We ran SevenNet-0+D3(BJ) (machine-learned potential) on Hf2ZrS6 in P-3m1 (+1.5% uniaxial strain along [1-100]) and found that its volume is 21.7 Å³/atom. We ran DFT-PBE on Ge1 Sn1 in No. 186 (at 6 GPa) and found that its volume is 27.1 Å³/atom. When GaAlNAs in Pmm2 is calculated with DFT-PBE, the volume is 16.6 Å³/atom. We ran DFT-PBEsol on O6 Pb2 Sn1 Ti1 in No. 25 (-2.4% biaxial strain in the (001) plane) and found that its volume is 13.3 Å³/atom. We ran AM05 on Ge1 O3 Zr1 in No. 99 and found that its volume is 13.9 Å³/atom. We ran DFT-PBE on Al2 Co2 Y5 in No. 55 and found that its volume is 22.8 Å³/atom. We ran EAM (force field) on FePt3Ni2 in Pmmm (+1.5% biaxial strain in the (001) plane) and found that its volume is 12.9 Å³/atom. We ran PET-MAD-S 1.6 (machine-learned potential) on C8 Si7 Sn1 in No. 160 and found that its volume is 11.1 Å³/atom. We ran GFN1-xTB (tight binding) on WMo3Se8 in Pmm2 (+0.75% biaxial strain in the (010) plane) (remark: doubtful: it relaxed to a cell whose proportions differ from the given one's by over 8%) and found that its volume is 20.0 Å³/atom. We ran DFT-r2SCAN on Ca2 O8 Te1 W1 in No. 82 and found that its volume is 13.1 Å³/atom. We ran PET-OMAD-S (machine-learned potential) on Ti2NbTaSi4 in Pmmm (-1.6% biaxial strain in the (010) plane) and found that its volume is 14.7 Å³/atom. We ran PBE+D3(BJ) on Al1 Au1 Br1 N1 in No. 160 and found that its volume is 20.0 Å³/atom.